- PH3 adsorbed on the Rh(211) surface: rev-vdW-DF2 (remark: this method missed its lab check) energy of adsorption (negative = exothermic) -1.72 eV
- HfSiO4 [I41/amd], Si on Hf's site, charge -1, spin 1/2, about C1 symmetry, nucleus: O with 2 Si at 1.66 to 1.74 Å and 1 Hf at 2.29 Å, 1.74 Å from the atom with the most spin: HSE06 hybrid DFT p contribution to the site's PAW-sphere spin magnetisation 0.034 electrons
- BaZn2 [#15], r2SCAN structure, axes c < b < a: HSE06 hybrid DFT (remark: in the main functional it relaxed into a higher symmetry) resistivity times electron mean free path (same λ for all states, from the directional mean of the conductivity) 21.2 ×10⁻¹⁶ Ω m²
- O2 adsorbed on bare InP(110), coverage 0.68 per nm², intact: r2SCAN+rVV10 (remark: a bond of the surface opens) shortest bond length between an O atom of the adsorbate and an In atom of the surface 2.14 Å, shortest bond length between an O atom of the adsorbate and an P atom of the surface 1.68 Å, largest O-O bond length change upon adsorption 0.341 Å
- ZrO2 (polar orthorhombic Pca2₁) doped with Ba on 3.12% of the cation sublattice and charge-balanced by vacancies on 1.56% of O sites, clamped to the polar phase's (111) plane at -1% biaxial strain, in its own lowest orientation, one quasi-random Zr31BaO63 cell: r2SCAN meta-GGA (remark: not checked against measurements) energy relative to the polar orthorhombic Pca2_1 film 0.0 meV per formula unit
- gaseous SiF2(NEt2)⁻, singlet, anion of: (diethylamido)difluorosilicon: ωB97X-D3(BJ) zero-point vibrational energy (ZPVE) 3.918 eV
- Cl on O's site in amorphous In-Ga-Zn oxide (In:Ga:Zn = 5:1:3), at an O site originally bonded to Zn at 1.99 Å, In at 2.05 Å, In at 2.09 Å, Fermi level at the conduction band minimum, against ½Cl2 and ½O2: DD-PBE0 (remark: a learned potential made the glass; not checked against measurements; one site in one model) E_f (q = +1) 1.29 eV
- gaseous IrCp(thf), name: (cyclopentadienyl)(tetrahydrofuran)iridium: ωB97M-V without VV10//ωB97X-D3(BJ) (remark: a ground state's spin is unsure) μ_tot 5.26 D
- CH3O* adlayer on HfSi(210) (Si termination, b < c < a), 1.07 nm² cell: RPBE//rev-vdW-DF2 (remark: not checked against measurements; the surface itself rearranges; may be far too high, as forms that rebuild the surface were set aside) integral formation energy per adsorbate at 15.0 nm⁻² coverage, vs. CH4(g), H2O(g) and H2(g) 2.28 eV
- 4H-SiC [P63mc], Mg on Si's site, 4H polytype, charge +1, spin 3/2, on the quasi-cubic site of Si, about C3v symmetry, nucleus: Mg with 4 C at 2.11 to 2.16 Å, part of the defect, 2.11 Å from the atom with the most spin: HSE06 hybrid DFT (remark: the isotropic part lacks core polarization) ²⁵Mg isotropic hyperfine coupling constant 11.5 MHz, b(²⁵Mg) = (A∥ − a)/2 0.07 MHz
- gas-phase dissociative electron attachment e⁻ + AlCl2(SMe) → AlCl(SMe)⁻ + Cl: r2SCAN-D4//ωB97X-D3(BJ) (remark: not checked against measurements) reaction threshold energy from thermochemistry at 0 K 3.05 eV
- amorphous InGaZnO4 with a low mass density of 5.24 g cm⁻³, O atom (bonded to 1 In, 1 Ga and 1 Zn at 1.81 to 2.08 Å), defect-free, quenched sample 1: r2SCAN with semicore states (remark: such values missed their lab check; a learned potential made the glass) C_Q (e²qQ/h) of ¹⁷O -4.71 MHz
- wurtzite AlN with Sc on 41.7% of the cation sites, stress-free, one quasi-random Al28Sc20N48 cell, single domain: r2SCAN meta-GGA (remark: uncertain, as one strain is very soft) piezoelectric strain coefficient d31 -11.9 pm/V, piezoelectric strain coefficient d15 -2.0 pm/V
- cluster of 2 Ag atoms on the clean (100) surface of distorted cubic TaN, lowest form found, unreacted with the surface: RPBE (remark: the same calculation in r2SCAN+rVV10 missed its lab check; a soft, vacancy-free slab, unlike the real crystal) Eb/n relative to isolated adatoms (positive = attractive) 0.10 eV, reaction energy for cluster(N) → cluster(N−1) + isolated adatom, all adsorbed 0.20 eV, energy per metal atom referenced to the bulk phase of the metal 0.60 eV, per-atom atomization energy of the supported cluster, to free atoms and the bare surface 1.42 eV
- [InF2(H2O)4]⁺ dissolved in water, octahedral, singlet: B3LYP-D4/C-PCM with no outer waters (remark: a structure keeps a stray imaginary mode) In–F bond distance 2.032 Å, shortest In–O(water) distance 2.250 Å, longest In–O(aqua) distance 2.256 Å
- VN [P-6m2], interstitial H, most stable site, H next to 3 V and 6 N, H taken from H2 gas: RPBE on rescaled r2SCAN geometries (remark: not checked against measurements) solution energy without ZPE correction 1.07 eV, solution energy E_sol with r²SCAN ZPE 1.24 eV
- gas-phase reaction Cr(CO)5 → Cr(CO)4 + CO: a collision-limit estimate on PBE0-D3(BJ) (remark: not checked against measurements) log10 of the upper limit to the high-pressure-limit rate constant (s⁻¹) at 200 °C -0.9, log10 of the upper limit to the high-pressure-limit rate constant (s⁻¹) at 300 °C 2.5, log10 of the upper limit to the high-pressure-limit rate constant (s⁻¹) at 400 °C 4.8
- amorphous SiC:H dielectric whose H atomic fraction is 42% (represented by Si40C44H60), one CO2 molecule, at one cell's lowest site, centred 2.87 Å from the nearest atom of the undisturbed glass, closest contact O to H 2.44 Å, at rest: r2SCAN+rVV10 (remark: the glass is a bond-switching model; for the intact gas, which may also react with the glass) 7th largest harmonic wavenumber of the guest species with the host immobilized 70 1/cm, 8th largest harmonic wavenumber of the guest species with the host immobilized 60 1/cm, 9th largest harmonic wavenumber of the guest species with the host immobilized 40 1/cm
- NO adsorbed on bare TiN(100), coverage 0.86 per nm², intact: RPBE (remark: the same calculation in r2SCAN+rVV10 missed its lab check) adsorption energy, defined as E(adsorbate/surface) − E(surface) − E(free adsorbate) -1.29 eV
- bare (110) face of molybdenum, reaction MoO2Cl2 → MoO2Cl* + Cl* at a full inhibitor layer of aniline (bound by aniline → C6H6N* + ½ H2; 2.6 per nm²), 1.54 nm² cell: rev-vdW-DF2//r2SCAN+rVV10 (remark: not checked against measurements) final-state energy with products adsorbed, relative to reactants at infinite separation -0.27 eV
- 2H-WSe2 [P63/mmc], Cl on Se's site: DD-RSH-CAM (remark: not converged with the cell's size; this method missed its lab check on levels) E_ZPL (hole capture, initial charge 0) 1.22 eV, Franck–Condon relaxation energy on hole trapping by the 0 charge state 0.20 eV, mean phonon energy of the q → q + 1 hole-capture transition with q = 0 20 meV, lower-bound Huang-Rhys factor for capture of a hole by the defect with charge 0 9.7, classical energy barrier for hole capture by multiphonon emission at charge 0 1.32 eV, emission peak energy for radiative hole capture in charge state 0 1.02 eV
- gaseous (1,3-cyclohexadiene)(methylcyclopentadienyl)iridium (Ir(MeCp)(chd)), C atom (bonded to 3 C and Ir), isolated molecule: r2SCAN ΔSCF on r2SCAN+rVV10 geometries (remark: its lab check passed, but lacked some of these elements) C 1s core-electron binding energy (CEBE) relative to vacuum after calibration to a single measured line 290.40 eV, C 1s CLS relative to C coordinated to 4 H in an isolated CH4 molecule -0.44 eV, initial-state contribution to the carbon 1s chemical shift from carbon with 4 bonded hydrogen neighbours in CH4 vapour 1.37 eV, screening term in ΔEB(C 1s) relative to C bound to 4 H in CH4(g) -1.81 eV
- tetragonal (P42/nmc) HfO2 with La on 12.5% of the cation sites and F on 6.25% of the anion sites, stress-free, one quasi-random Hf28La4O60F4 cell: r2SCAN+rVV10 (remark: the tetragonal cell is distorted, and is tetragonal only on average) CN_eff(La) 7.9, mean bond length of lanthanum atoms 2.438 Å, CN_eff(Hf) 6.7, mean bond length of hafnium atoms 2.137 Å, CN_eff(O) 3.3, mean bond length of oxygen atoms 2.152 Å
- p(2×2) asymmetric-dimer phase of clean Si0.5Ge0.5(100), C atom (in C4H10Al; bonded to 3 H and C; one of 2 alike) of reacted AlEt3 (split into C4H10Al (on Ge) and C2H5 (on Si)), coverage 0.82 per nm²: PBEsol ΔSCF on r2SCAN+rVV10 geometries (remark: not checked against measurements; one random arrangement of the alloy; other products may be lower) C 1s core-level shift with respect to C bound to 3 H and one C in gas-phase triethylaluminum -1.03 eV